First-principles data

tetragonal MgLi2SiTe4 (I-42m) / vdW-DF-cx / effective mass of electrons: 0.34 m0
ZrNi4Au4 (I4/mmm) / r²SCAN / density ρ: 13.91 g cm⁻³ / ⟨dNN⟩: 2.615 Å / unit-cell edge length a: 8.083 Å / cell length c: 4.070 Å / average nearest-neighbor distance at the 12-coordinate Ni site: 2.731 Å
tetragonal Nb4Ag (I4/m) / PBEsol / calculated VBM–CBM gap: 0.00 eV
monoclinic Fr4NaAg3S4 (C2/m), external pressure of 4 GPa / TASK / calculated VBM–CBM gap: 3.34 eV
orthorhombic ordered In0.5Al0.5N (Pca2_1) / r²SCAN (remark: doubtful) / hole effective mass (harmonic mean over directions): 0.693 m0
tetragonal Ti4MoCu3 (P4/mmm), uniaxial strain ∥ [100]: -1.6% / r²SCAN / cell volume per atom: 14.8 Å^3/atom
orthorhombic Mg2CdY3Cu3 (Amm2), -2.25% equibiaxial strain in (001) / r²SCAN / near-Fermi-level density of states (DOS, window half-width ≈ 0.2 eV): 0.736 states/eV per atom / E_strain: 7.463 meV atom⁻¹ / mean biaxial stress (tension positive): -2.462 GPa
akimotoite (MgSiO3) (R-3), +3% biaxial strain in the (11-20) plane, other dimensions held / PBEsol / calculated VBM–CBM gap: 5.28 eV [measured: unstrained MgSiO3 (enstatite, Pbca): band gap 8.8 eV (300 K, normal-incidence specular reflectance)]
tetragonal ScHfCoZn (P4mm), ferromagnetic (110) sheets with alternating magnetization / r²SCAN (remark: doubtful) / magnetization M: 0.00 μB/atom
tetragonal Sr2ZrPdO6 (P4/mmm), P4/mmm atomic arrangement with 67% mixed pairs / mBEEF (remark: doubtful: it includes the strain energy of another functional's geometry) / energy relative to the Fm-3m ordering: 46.09 meV atom⁻¹
tetragonal TiNi6Sb (P4/mmm) / MACE-MPA-0 (machine-learned potential) / elastic constant C44: 89.69 GPa / ν_VRH: 0.295 / isotropic aggregate VP: 5.659 km s⁻¹ / isotropic aggregate VS: 3.052 km s⁻¹ / ΘD (elastic): 438.7 K
rhombohedral Mn2HgC (R-3m) / optB86b-vdW / magnetization M: 1.13 μB/atom
orthorhombic InGa3PBi3 (Pmm2) / r²SCAN / cell volume per atom: 30.1 Å^3/atom
Ba2GaNbO6 (P4/mmm), -0.8% uniaxial strain along [100] / HSE06 / calculated VBM–CBM gap: 2.09 eV
rhombohedral KScBi2O6 (R3), R3 atomic arrangement with 50% mixed pairs / sX-LDA / calculated VBM–CBM gap: 2.06 eV
trigonal bismuth selenide (Bi2Se3) (P31c), +1% equibiaxial strain in (10-10) / r2SCAN+rVV10 / effective mass of electrons: 0.26 m0 [measured: unstrained Bi2Se3 (trigonal, R-3m): electron mass 0.15 m_e (density-of-states)]